Calculated properties

bixbyite In2O3 (space group Ia-3), Mg–Al defect pair (MgIn–AlIn), charge 0, spin 1/2, on the In site with 6 O at a mean 2.18 Å and the In site with 6 O at a mean 2.19 Å, about C1 symmetry, nucleus: In with 6 O at 2.13 to 2.35 Å, 2.35 Å from the atom with the most spin
functional: r2SCAN on HSE06 geometries
remark: a lower, rearranged state exists
quadrupole coupling eQVzz/h of ¹¹⁵In: 178 MHz
net spin on the atom (in its Voronoi cell): -0.005 electrons